Computed values

Crystal  Case  Method  Remark  Result
gas-phase dissociative ionization e⁻ + RhCp(CO)(N2) → RhCp(N2)⁺ + CO + 2 e⁻  -  r2SCAN-D4//ωB97X-D3(BJ)  not checked against measurements  thermodynamic threshold (T = 0 K) 9.07 eV
lanthanum-doped ZrO₂ in the polar Pca2_1 phase, La on 6.25% of cation sites with compensating V_O on 1.56% of O sites  (111) growth plane, +2% biaxial strain, disorder represented by a single quasi-random Zr₃₀La₂O₆₃ supercell  HSE06 on r2SCAN+rVV10 geometries  not checked against measurements  calculated Eg (counting any defect levels) 5.0 eV
the gas-phase dissociative ionization e⁻ + SiH3(NSi2H6) → SiH2(NSi2H6) + H⁺ + 2 e⁻  -  r2SCAN-D4//ωB97X-D3(BJ)  not checked against measurements  thermodynamic threshold (T = 0 K) 17.28 eV
Ga₂O₃ with an amorphous structure  O atom (bonded to 3 Ga; 3.85 Å from the defect) at an O vacancy (charge 0; the missing O was bonded to 3 Ga; nearest metals Ga at 1.7 Å, Ga at 1.9 Å, Ga at 3.1 Å, Ga at 3.2 Å and Ga at 3.7 Å)  LAK on r2SCAN geometries  such values missed their lab check; a learned potential made the glass; includes a lasting rearrangement of the glass  C_Q(¹⁷O) 5.62 MHz